Computed values

Ti on Hf's site in HfO2 (space group Pca21) (net spin 1 μB at charge -1 and 2 μB at charge -2) was studied in HISS (remark: such barriers missed their lab check, and real ones can be far lower), where its classical thermal barrier for electron capture from the 1D configuration-coordinate model, starting charge state -1 equals 0.01 eV and its Marcus electron-capture barrier, q = -1 equals 0.01 eV.